DFT results

MnRh2In [P4/mmm], +1% biaxial strain in the (001) plane by LAK -> average DOS within approximately ±0.2 eV of the Fermi level 0.264 states/eV per atom, average Fermi velocity 6.592 10⁵ m/s, spin polarization near the Fermi level 9.93 %, largest on-site spin moment 4.006 μB
MgHg3Se2Te2 [Cmm2], on the lattice of MgCd3Se2Te2 by DFT-HSE06 (remark: doubtful) -> extinction coefficient k at 589 nm 0.410
CsCl-type YSb by DFT-r2SCAN -> average DOS within approximately ±0.2 eV of the Fermi level 0.584 states/eV per atom
Fe7Pd [I4/mmm], on the lattice of Fe7Ni by N12 -> average DOS within approximately ±0.2 eV of the Fermi level 1.187 states/eV per atom, spin polarization near the Fermi level -2.55 %, largest on-site spin moment 2.405 μB